{"compound": "entrance-channel complex of the gas-phase WH3(O)F + BH3 → WH4(O) + BH2F exchange reaction", "system": "singlet", "method": "ωB97X-V", "bond length d_W–B of the additional bond between the two reacting species [Å]": 2.22, "W-B Mayer bond order (extra bond between the reactants)": 0.55, "bond length d_W–H of the additional bond between the two reacting species [Å]": 2.17, "W-H Mayer bond order (extra bond between the reactants)": 0.16, "bond length d_H–B of the additional bond between the two reacting species [Å]": 1.31, "H-B Mayer bond order (extra bond between the reactants)": 0.54}